Calculations on WPt2Ni (I4/mmm) with DFT (PBEsol) yield a ρ0λ averaged over transport directions of 11.42 10⁻¹⁶ Ω m², a resistivity–mean free path product in the basal plane of 9.606 10⁻¹⁶ Ω m², a ρλ figure of merit for c-axis transport of 18.38 10⁻¹⁶ Ω m², a Voigt-Reuss-Hill Poisson ratio ν_VRH of 0.315, a polycrystalline longitudinal elastic wave velocity vl of 5.037 km s⁻¹ and a transverse wave speed cT in a polycrystalline solid of 2.616 km s⁻¹.

Calculations on YAuP2 (I-4m2) with SevenNet-0 (machine-learned potential) yield a formation energy from the elements of -0.8 eV atom⁻¹.